We ran r²SCAN on r²SCAN+rVV10 geometries on a free-standing (111) film of 5 cation layers cut from cubic (Fm-3m) HfO2 (with 4 H2O taken up on each face per 44 Å² cell) (remark: the same calculation in r2SCAN+rVV10 missed its lab check; the film left that phase as it relaxed, and what it became depends on the search; the bare film was held to its symmetry) and found that its reaction energy per H₂O taken up by the bare film (negative if exothermic) is -1.200 eV.
When a Pca2_1 Hf₀.₅Zr₀.₅O₂ (001) slab in vacuum (4 cation layers) (polar axis along c, alternating Hf/Zr layers, substitution of 2 F for one O, 2 per face per 26 Å² cell, face polarity labels taken from the as-cut slab) is calculated with r²SCAN+rVV10 (remark: not checked against measurements; the film left that phase as it relaxed, and what it became depends on the search; rough, as the bare film leaves this phase), the E_sub per substitution of 2 F for one O on the pristine slab, using HF and producing H₂O (negative when energetically favoured) is -2.664 eV.
When a free-standing (001) film of 2 cation layers cut from tetragonal (P42/nmc) ZrO2 (indexed on a 3.6 × 3.6 × 5.2 Å cell, with 2 H2O taken up on each face per 26 Å² cell) is calculated with LDA on r²SCAN+rVV10 geometries (remark: the same calculation in r2SCAN+rVV10 missed its lab check; the film left that phase as it relaxed, and what it became depends on the search), the reaction energy per H₂O taken up by the bare film (negative if exothermic) is -1.756 eV.